Computed values

compound; method; remark; result
AgCoO₂ (0001) on top of Cu₂CdSnS₄ (103); r2SCAN+rVV10; -; "work of separation 1.47 J m⁻²; shortest interatomic distance across the interface 2.44 Å; interface dipole -0.33 eV"
MoSi₂ (001) deposited on InGaZnO₄ (112̄0); r2SCAN+rVV10 with HSE06 band edges; this method failed a lab check: a barrier's change between two metals on one substrate; "φ_Bn -0.24 eV; φ_Bp 3.22 eV"